Simulation summary

We ran r²SCAN with HSE06 band edges on a Zr-for-Al substitution in Al7BN8 (space group Cm) (ordered alloy, 4b site with 4 N nearest neighbors at an average distance of 1.90 Å, under the growth conditions most favorable for the defect, Δμ_Zr = -1.84 eV and Δμ_Al = -1.19 eV relative to the elemental phases) (remark: the host itself is unstable; the chemical potentials are unsure; not checked against measurements) and found that its defect formation energy at the valence band maximum (q = +1) is -1.11 eV, its defect formation energy at the valence band maximum (q = 0) is 2.63 eV, its defect formation energy at the valence band maximum (q = -1) is 6.91 eV, its defect formation energy at the valence band maximum (q = -2) is 12.08 eV, its defect formation energy at the valence band maximum (q = -3) is 17.26 eV and its E_form (EF at midgap) is 1.43 eV.